Computed values

compound, space group, system, functional, remark, net magnetic moment of the simulation cell (spin only) [Bohr magnetons], maximum site-projected spin moment [Bohr magnetons]
GeSi5N8, Pm, "neutral N vacancy (site 2 of 8), 28-atom cell", PBEsol, -, 0.957, 0.196
Sc3GaAl2N6, P1, "Hg substituting for Al (site 1 of 2), 1 in 4", optB86b-vdW, "doubtful: the moment doesn't fit the electron count, so bands are partly filled on this k-mesh", 0.873, 0.228
GaAlAsSb, R3m, "neutral As-on-Ga antisite, under +0.8% of biaxial strain in the (0001) plane (on the ordered crystal's own axes), 28-atom cell", PBE+D4, doubtful, 0.248, 0.028
SiO₂, "C2, #5", "Sb_{Si} (site 3 of 3), 1 in 8", PBE+D3, -, 1, 0.221
ordered MoS₁.₅Se₀.₅, "P-1, #2", "In_{Mo} (next to 4 S and 2 Se), 1 in 8", PBEsol, "doubtful: the moment doesn't fit the electron count, so bands are partly filled on this k-mesh", 0.559, 0.152
CdMnSe2, Cm, "P substituting for Se (next to 3 Cd and 1 Mn), 1 in 16", PBEsol, -, 1, 4.011
BiSbTe₃, -, "Si_{Sb} in a sheet, under +0.8% of biaxial strain in its plane, 25% Si", r²SCAN+D3(BJ), "doubtful: the moment doesn't fit the electron count, so bands are partly filled on this k-mesh", 0.778, 0.120
SnGeSe4, I-4, "Ga substituting for Sn, 1 in 5", PBEsol, -, 0.925, 0.109